PBEsol+U run on rhombohedral Mg4ZnSe5 (space group R3m, rhombohedral) finished: calculated band gap = 1.97 eV
HSE06 run on cubic SrLaCuGa (space group F-43m, cubic) finished: calculated band gap = 0.00 eV
r2SCAN+D3(BJ) run on orthorhombic PdAg (space group Fddd, orthorhombic) finished: calculated band gap = 0.00 eV
r2SCAN run on tetragonal AuSbSn (space group P4/nmm, tetragonal) finished: calculated band gap = 0.00 eV
LMBJ run on rhombohedral CaZn3O4 (space group R-3m, rhombohedral) finished: calculated band gap = 3.64 eV
HSE06 run on tetragonal Nb4CuIn (space group I422, tetragonal) finished: calculated band gap = 0.00 eV
r2SCAN run on orthorhombic Zr3TaNi2 (space group Fmm2, orthorhombic) finished: calculated band gap = 0.00 eV
HSE06 run on YSbV2O8 (space group I-4m2) finished: calculated band gap = 3.52 eV
HSE06 run on orthorhombic MgZn3S2Te2 (space group Amm2, orthorhombic) finished: calculated band gap = 1.94 eV
GW (G0W0@HSE06) run on tetragonal CaCu2SiSe4 (space group I-42m, tetragonal) (remark: doubtful: the k-mesh, or the interpolation on it, may be too coarse) finished: calculated band gap = 2.40 eV
DD-r2SCANH run on zincblende BeO, (001) biaxial strain, ε = -3% finished: calculated band gap = 10.46 eV; vs lab value: unstrained BeO (P63mc): band gap = 10.6 eV
HSE06 run on trigonal Ga3Al3P2Sb4 (space group P3m1, trigonal), +1.5% strain applied along the [11-20] axis finished: calculated band gap = 0.15 eV